DFT results

## TiMo2TaS8 [Pmm2]
r2SCAN+rVV10 results
DOS near E_F (about ±0.4 eV): 0.445 states/eV per atom

## WMoP2I2 [P-6m2], at a pressure of 4 GPa
PBE+D3(BJ) results
atomic volume: 18.6 Å3/atom

## Hf5S3Se7 [Cm]
PBE+D3(BJ) results
E_f: -1.44 eV atom⁻¹

## InGa3Se3S [P3m1]
PBE+D3(BJ) results
length of lattice vector a: 3.788 angstrom
lattice constant c: 15.99 angstrom
ρ: 4.956 g cm⁻³
mean nearest-neighbour distance: 2.489 angstrom
shortest center-to-vertex distance in the In coordination polyhedron: 2.609 angstrom
longest In bond length in the first coordination shell: 2.617 angstrom

## VCuO2 [P63/mmc], at a pressure of 3 GPa
PET-OMat-S (machine-learned potential) results
atomic volume: 11.6 Å3/atom

## Ba2ZrSnO6 [P4/mmm], at a pressure of 3 GPa
DFT (PBE) results
length of lattice vector a: 5.900 angstrom
lattice constant c: 4.202 angstrom
ρ: 6.591 g cm⁻³
mean nearest-neighbour distance: 2.259 angstrom
shortest center-to-vertex distance in the Sn coordination polyhedron: 2.079 angstrom
longest Sn bond length in the first coordination shell: 2.101 angstrom

## WSSe, sheet
DFT (PBEsol) results
remark: doubtful
vacuum work function: 4.30 eV

## FeZnAsCl [Cm]
DFT-LDA results
largest atomic spin magnetic moment: 3.172 Bohr magnetons